DFT results

formula, space group, system, functional, remark, result
"NH₂ on unpassivated, bare Ru(10-10)", -, "coverage 1.09 per nm², intact", rev-vdW-DF2, the same calculation in r2SCAN+rVV10 missed its lab check, adsorbate binding energy Eb (more negative = stronger binding) -3.69 eV
interstitial O near the interface of amorphous HfO2 on amorphous Al2O3, -, "3.2 Å into the amorphous HfO2 from interface 2, bonded to 1 Al + 1 Hf + 1 O at charge +2, bonded to 1 Al + 2 Hf at charge -2", HSE06, one site in one model; the glass itself may hold the carrier; includes a wider rearrangement of the stack; not converged with the cell's size; its depth differs with its charge; this method missed its lab check; includes rebonding, vertical charge transition level above the VBM of amorphous HfO₂ (charge +2 → +1) 5.21 eV; E_relax after vertical transition (+2 → +1) 4.61 eV; mass-weighted displacement ΔQ between charge states +2 and +1 34.7 amu^½ Å
a-InGaZnO₄ terminated by OH at an areal density of 6.9 nm⁻², -, "band of the Hf-Cl stretch of Cl bonded to Hf (one mode per cell) at the reacting site after the step O-H* + O-HfCl3* → (O)2HfCl2* + HCl (earlier: HfCl4 binds at O-H and loses Cl as HCl), 1.2 nm² cell", r2SCAN+rVV10, "such values missed their lab check in r2SCAN+rVV10; one small patch, and a learned potential made the glass; the product may have lower forms; less sure, as it couples to atoms that were held", wave number (harmonic) 348 cm⁻¹; harmonic wavenumber with deuterium substituted for hydrogen 351 cm⁻¹
AlN(10-10) facet whose top Al atoms each carry one NH₂ and whose top N atoms each carry one H, -, "etch step *Al + *NH2 + HI(g) → *Al-I + NH3(g) (HI turning NH2 into NH3), 0.93 nm² cell", r2SCAN+rVV10, -, "zero-point vibrational energy (ZPVE) correction to the reaction energy, with reactants and products at infinite separation 0.10 eV"
bare Co(0001) slab, -, "C atom (in C11H10Co2O5; bonded to O and Co, and to 3 Co of the surface; one of 3 alike) of the adsorbed product of the step CCTBA → CO* + C11H10Co2O5* (CCTBA dissociates at its Co-C bond), coverage 1.19 per nm²", RPBE ΔSCF on r2SCAN+rVV10 geometries, "its lab check passed, but had no case like this; the product may have lower forms", "C 1s BE (vs. EF, one-point calibration to experiment) 285.44 eV"
inward diffusion of Cl at the Al/Ru-terminated RuAl(110) surface, -, "1.3 Cl atoms/nm², from its most stable site on the surface to that 2.15 to 4.3 Å deep", BEEF-vdW + harmonic transition-state theory on rescaled rev-vdW-DF2 geometries and vibrations, not checked against measurements; the saddle leads to a state with a displaced host atom, log₁₀(k/s⁻¹) at 200 °C -61.3; log₁₀(k/s⁻¹) at 300 °C -48.5; log₁₀(k/s⁻¹) at 400 °C -39.5
cubic Y2O3, Ia-3, "Ge on Y's site next to N on O's site, charge -2, C1 symmetry, local vibrational mode: the only one, mainly a stretch of Ge-N", HSE06 at r2SCAN's lattice, "its lab check passed, but had no case like this", wave number within the harmonic approximation 709 cm⁻¹
InP, "F-43m, cubic", "ordered alloy with Si substituting for 1 of 8 P atoms, neutral In8P7Si cell of symmetry F-43m, in shear on (111) along [11-2], other stresses relaxed", r2SCAN, -, E_strain at shear strain γ = 42% 208.0 meV atom⁻¹
ZrSi₂, "Cmcm, orthorhombic", Li incorporated on the Zr sublattice, r2SCAN, -, partial charge on lithium from Bader analysis 0.87 e; atomic magnetic moment of lithium 0 μ_B; relaxation volume -2.7 Å^3; d_min(Li-Si) 2.67 Å
Si, "Fd-3m, cubic", "Pd_Si at a Lomer edge dislocation, Burgers vector 1/2⟨110⟩, line along ⟨110⟩, glide plane (001), core structure: 5/7 ring, one defect per 15.4 Å of line", HSE06 on r2SCAN geometries, not checked against measurements; the crystal between the cell's cores is strongly sheared, "ground-state charge of the core-segregated defect with EF at the middle of the band gap 0.00 e; lowest-formation-energy charge state in the bulk crystal, EF at midgap 0.00 e; charge transition level ε(0/-1) at the dislocation core, relative to the bulk VBM 0.82 eV; Fermi level above the bulk VBM at which the defect in the bulk changes between charge states +2 and +1 0.07 eV; Fermi level above the bulk VBM at which the defect in the bulk changes between charge states +1 and 0 0.36 eV; Fermi level above the bulk VBM at which the defect in the bulk changes between charge states 0 and -1 0.87 eV"
"dimerized (100) face of Si₀.₅Ge₀.₅, each dimer carrying OH on its silicon atom and H on its germanium atom, with the OH groups zigzagging from side to side along the row", -, "surface Si atom (bonded to H, Si and 2 Ge; 1.6 Å below the adsorbate-free surface's top heavy atom) beside reacted SiHMe3 (split into C3H10OSi (with OH from the slab, with no bond to the surface) and H (on Si)), coverage 0.82 per nm²", r2SCAN ΔSCF on r2SCAN+rVV10 geometries, "its lab check passed, but had no case like this; one random arrangement of the alloy; other products may be lower", "Si 2p3/2 core ionization energy (relative to the vacuum level of the surface with no adsorbate, calibrated using one experimental peak) 103.80 eV; ΔEB(Si 2p3/2) relative to the substrate line 0.16 eV; Si 2p3/2 core-level shift excluding final-state screening, relative to the same line of the substrate -0.06 eV; final-state (screening) contribution to the Si 2p3/2 binding energy shift from the substrate line 0.22 eV"
clean Ge(111)-(2×2) with adatoms, -, "neutral In atom on Ge's site, 1.66 nm² cell", r2SCAN+rVV10, this method missed its lab check; may include the trapping of the dopant's carrier, "energy of segregation from the sixth atomic layer into an adatom's place, negative when favourable -0.91 eV; segregation energy from layer 6 to an outermost-layer site under an adatom, negative if favored -0.54 eV; segregation energy from layer 6 to a threefold site in the outermost layer, negative if favored 0.03 eV; segregation energy from the sixth atomic layer to the second atomic layer, negative if favourable -0.23 eV; energy change on moving the atom from the sixth layer to the third layer -0.15 eV"
indium on the phosphorus site near the Al₂O₃/indium-terminated InP(001) interface, -, "4.7 Å into the InP from interface 2, the lower cation-terminated (001) face of InP against Al2O3, at a site bonded to 4 In", HSE06, one site in one model; a metastable level; this method missed its lab check, "trap energy ET − Ev in InP band-edge reference, vertical transition +1 → 0 0.80 eV; E_relax after vertical transition (+1 → 0) 0.30 eV; trap energy ET − Ev in InP band-edge reference, vertical transition 0 → +1 0.23 eV; E_relax after vertical transition (0 → +1) 0.28 eV; mass-weighted displacement ΔQ between charge states +1 and 0 4.0 amu^½ Å"
homogeneous gas reaction VOCl₃ + CH₃ → VOCl₂ + CH₃Cl (abstraction route), -, -, ωB97X-D3(BJ), -, internuclear separation of the reacting V–Cl bond in the first reactant 2.12 Å; MBO of the reacting V–Cl bond in reactant 1 1.12; Hirshfeld partial charge on the V atom of the first reactant 0.45 e
clean (111) surface of Pt, -, "reaction MoO2Cl2 → MoO2Cl* + Cl* (dissociative adsorption), 1.07 nm² cell", r2SCAN+rVV10, this method missed its lab check on barriers; a higher saddle may lie on the way; a lower path may exist; its electronic state is in doubt; the saddle covers only a later part of the step; the saddle covers only part of the step; the saddle may be that of another motion, "reverse barrier height Eb,rev 0.03 eV"
CH₃ adsorbate on the IrAl(110) slab with mixed Al–Ir termination and a pre-existing F adlayer of 9.8 atoms/nm², -, 1.02 nm² cell, RPBE//rev-vdW-DF2, "the same calculation in rev-vdW-DF2 missed its lab check on clean surfaces; the surface itself rearranges; the layer rearranges into a higher form than its reference, and a lower one may exist; an adsorbed state may be short-lived; the layer has a lower arrangement that the search missed; the search may have missed a lower arrangement of the layer; may include a further rebuilding of the surface", adsorption energy ΔE_ads (exothermic negative) -1.48 eV; shift in adsorption energy vs. the clean surface (positive if weaker) 0.10 eV